Calculated properties

At the r²SCAN+rVV10, averaged at 300 K level, InSeBr (space group Pmmn) shows a mean hole effective mass m_h* of 0.71 m_e.
At the r²SCAN, averaged at 300 K level, LiHf2N3 (space group Cmcm) shows a mean hole effective mass m_h* of 0.516 m_e.
At the r²SCAN+rVV10, averaged at 300 K level, Na2SrSbH (space group I4/mcm) shows a mean hole effective mass m_h* of 0.37 m_e.
According to r²SCAN, averaged at 300 K, beta-TeO2 (space group Pbca) has a mean hole effective mass m_h* of 1.24 m_e.
At the r²SCAN, averaged at 300 K level, TlAuCl4 (space group C2/c) shows a mean hole effective mass m_h* of 2.14 m_e.
According to r²SCAN+rVV10, averaged at 300 K, SrPb3GeSe5 (space group Cm) has a mean hole effective mass m_h* of 0.35 m_e.
At the r²SCAN, without spin-orbit coupling, averaged at 300 K level, Ba6CdSn3Nb2O18 (space group I4mm) shows a mean hole effective mass m_h* of 0.74 m_e.
At the r²SCAN+rVV10, averaged at 300 K level, BiPtNbO5 (space group Pm) shows a mean hole effective mass m_h* of 1.42 m_e.
According to r²SCAN, averaged at 300 K, TlIn5S8 (space group Cm) has a mean hole effective mass m_h* of 1.70 m_e.
According to a calculation of effective masses (r²SCAN on HSE06+D3's structure, without spin-orbit coupling), alpha-TiNBr has a mean hole effective mass m_h* of 0.39 m_e, an electron DOS mass of 1.26 m_e, an electron effective mass in the lightest direction of 0.22 m_e, a vertical energy gap from the conduction band edge to the next band up of 1.41 eV, a hole density-of-states effective mass of 1.14 m_e and a hole effective mass in the lightest direction of 0.21 m_e.
At the r²SCAN, averaged at 300 K level, MnAgAs (space group P4/nmm) shows a mean hole effective mass m_h* of 1.12 m_e.
At the r²SCAN+rVV10, averaged at 300 K level, K2Pt3Te4 (space group Fmmm) shows a mean hole effective mass m_h* of 0.40 m_e.
At the r²SCAN, averaged at 300 K level, Ruddlesden-Popper Ba2SnO4 (space group I4/mmm) shows a mean hole effective mass m_h* of 2.21 m_e.
According to a calculation of effective masses (r²SCAN on HSE06's structure, without spin-orbit coupling), LaInO3 (space group R3c) has a mean hole effective mass m_h* of 3.31 m_e, an electron DOS mass of 0.48 m_e, an electron effective mass in the lightest direction of 0.39 m_e, an electron effective mass in the heaviest direction of 0.55 m_e, a vertical energy gap from the conduction band edge to the next band up of 1.43 eV and a hole density-of-states effective mass of 11.83 m_e.
At the r²SCAN+rVV10, averaged at 300 K level, NbSe2Br2 (space group P-1) shows a mean hole effective mass m_h* of 2.20 m_e.
At the a calculation of effective masses (r²SCAN on HSE06's structure, without spin-orbit coupling) level, rhombohedral LaAlO3 shows a mean hole effective mass m_h* of 1.80 m_e, an electron DOS mass of 1.32 m_e, an electron effective mass in the lightest direction of 0.84 m_e, an electron effective mass in the heaviest direction of 0.86 m_e, a vertical energy gap from the conduction band edge to the next band up of 0.00 eV and a hole density-of-states effective mass of 5.65 m_e.
According to r²SCAN+rVV10, averaged at 300 K, PbCN2 (space group C2/m) has a mean hole effective mass m_h* of 0.76 m_e.
At the a calculation of effective masses (r²SCAN on HSE06's structure, without spin-orbit coupling) level, ZnInPS (space group Pca21) shows a mean hole effective mass m_h* of 1.12 m_e, an electron DOS mass of 0.14 m_e, an electron effective mass in the lightest direction of 0.13 m_e, an electron effective mass in the heaviest direction of 0.16 m_e, a vertical energy gap from the conduction band edge to the next band up of 0.51 eV and a hole density-of-states effective mass of 1.43 m_e.
At the r²SCAN+rVV10, averaged at 300 K level, β-GaS shows a mean hole effective mass m_h* of 0.54 m_e.
According to r²SCAN+rVV10, averaged at 300 K, Cs2Cd2IBr5 (space group I422) has a mean hole effective mass m_h* of 1.81 m_e.
At the r²SCAN+rVV10, averaged at 300 K level, perovskite BaZrS3 (space group Pnma) shows a mean hole effective mass m_h* of 1.69 m_e.
According to r²SCAN, averaged at 300 K, LiAlP2Se6 (space group P312) has a mean hole effective mass m_h* of 1.35 m_e.
At the a calculation of effective masses (r²SCAN on HSE06's structure, without spin-orbit coupling) level, CuInGe2P4 (space group I-4) shows a mean hole effective mass m_h* of 0.38 m_e, an electron DOS mass of 0.40 m_e, an electron effective mass in the lightest direction of 0.24 m_e, an electron effective mass in the heaviest direction of 0.26 m_e, a vertical energy gap from the conduction band edge to the next band up of 0.15 eV and a hole density-of-states effective mass of 0.42 m_e.
According to r²SCAN+rVV10, averaged at 300 K, half-Heusler ScRhTe has a mean hole effective mass m_h* of 0.31 m_e.
At the r²SCAN+rVV10, averaged at 300 K level, RbFeSe2 (space group C2/c) shows a mean hole effective mass m_h* of 1.09 m_e.
According to r²SCAN, averaged at 300 K, LiCaN (space group P42/mmc) has a mean hole effective mass m_h* of 1.11 m_e.
According to r²SCAN+rVV10, averaged at 300 K, MnCl3 (space group Cc) has a mean hole effective mass m_h* of 3.55 m_e.
According to r²SCAN+rVV10, averaged at 300 K, LuI2Br (space group C2/m) has a mean hole effective mass m_h* of 1.02 m_e.
At the r²SCAN, averaged at 300 K level, Cu2GaBSe4 (space group I-4) shows a mean hole effective mass m_h* of 0.80 m_e.
At the r²SCAN+rVV10, averaged at 300 K level, zinc blende GeSi shows a mean hole effective mass m_h* of 0.25 m_e.
According to a calculation of effective masses (r²SCAN on HSE06's structure, without spin-orbit coupling), Na2HfWO6 (space group R-3) has a mean hole effective mass m_h* of 4.10 m_e, an electron DOS mass of 3.57 m_e, an electron effective mass in the lightest direction of 0.56 m_e, an electron effective mass in the heaviest direction of 0.60 m_e, a vertical energy gap from the conduction band edge to the next band up of 1.59 eV and a hole density-of-states effective mass of 15.75 m_e.
At the r²SCAN+rVV10, averaged at 300 K level, LuYS3 (space group Imm2) shows a mean hole effective mass m_h* of 0.58 m_e.